Calculated properties

The band of the bend of OH bonded to two Hf (the higher in wavenumber of 2 such; 2 modes per cell) at the reacting site before the step O-H* + Si(nPr)Cl3 → O-Si(nPr)Cl2* + HCl on hydroxylated m-HfO2(-111) (2.3 terminal OH and 2.3 μ-OH per nm²) (1.3 nm² per periodic cell) was studied in DFT-PBEsol (remark: not checked against measurements), where its out-of-plane IR intensity per cell equals 0.7 km/mol.

Within r²SCAN ΔSCF on r²SCAN+rVV10 geometries, an N atom (in C4H12N2Sb; bonded to 2 C and Sb; one of 2 alike) of the adsorbed product of the step O-H* + Sb(NMe2)3 → O-Sb(NMe2)2* + HNMe2 on hydroxylated α-cristobalite SiO2(101) (single silanols, 4.9 OH/nm²) (coverage 0.61 × 10¹⁴ cm⁻²) (remark: not checked against measurements; the product may have lower forms) is found to have an initial-state part of the N 1s shift (relative to N bonded to 2 C and Sb in gaseous Sb(NMe2)3) of 1.12 eV.